Crystal  Case  Functional  Remark  Total electron-impact ionization cross section at 70 eV [Å²]  Total electron-impact ionization cross section at 100 eV [Å²]  Total electron-impact ionization cross section at 200 eV [Å²]  Total electron-impact ionization cross section at 500 eV [Å²]  Total electron-impact ionization cross section at 1000 eV [Å²]
gaseous MoH(CO)3  name: tricarbonylhydridomolybdenum  binary-encounter-Bethe (BEB) theory on G0W0 levels//ωB97X-D3(BJ)  not checked against measurements  15.4  15.4  12.7  7.72  4.75
gaseous InMe3(SMe2)  name: (dimethyl sulfide)trimethylindium  binary-encounter-Bethe (BEB) theory on G0W0 levels//ωB97X-D3(BJ)  not checked against measurements  25.3  24.4  19.1  11.2  6.80
gaseous Mg(SH)2  name: bis(sulfanyl)magnesium  binary-encounter-Bethe (BEB) theory on G0W0 levels//ωB97X-D3(BJ)  not checked against measurements  11.6  10.6  7.71  4.22  2.48
gaseous dmbd  name: 2,3-dimethyl-1,3-butadiene  binary-encounter-Bethe (BEB) theory on G0W0 levels//ωB97X-D3(BJ)  not checked against measurements  16.2  15.6  12.3  7.11  4.29